First-principles data

CdAgGaSe2S in P1, No. 1
functional: r²SCAN
remark: doubtful
hole mass (harmonic mean over directions): 0.887 m_e

Ca3Ga2As4 in C2/c
functional: r²SCAN+SOC
hole mass (harmonic mean over directions): 0.234 m_e

Cd2Sn2PSb3 in C2, No. 5
functional: HISS
hole mass (harmonic mean over directions): 0.101 m_e

PbTa2O6 (lead metatantalate) in C2/m, No. 12
functional: PBEsol+U
hole mass (harmonic mean over directions): 0.695 m_e

K2TeCl4I2 in I4/m, No. 87
functional: r²SCAN-L
hole mass (harmonic mean over directions): 1.377 m_e

TiPdGe in F-43m, No. 216
functional: vdW-DF-C09
hole mass (harmonic mean over directions): 0.813 m_e

YAgSe2 in P-3m1
functional: r²SCAN
hole mass (harmonic mean over directions): 0.350 m_e

ScAgSe2 in P3m1
functional: TASK
hole mass (harmonic mean over directions): 0.418 m_e

ordered Mg0.5Zn0.5Se in Pmn2_1, No. 31
functional: LDA
hole mass (harmonic mean over directions): 0.346 m_e
energy of mixing from MgSe and ZnSe in the P42/mnm structure: 17.61 meV/atom

SrZn2F6 in C2/m
functional: LDA
remark: doubtful
hole mass (harmonic mean over directions): 5.178 m_e

Pb4Se2TeS in Cm, No. 8
functional: PBEsol
remark: doubtful
hole mass (harmonic mean over directions): 0.107 m_e

YAlO2S in P4mm, No. 99
functional: LAK
remark: doubtful
hole mass (harmonic mean over directions): 0.862 m_e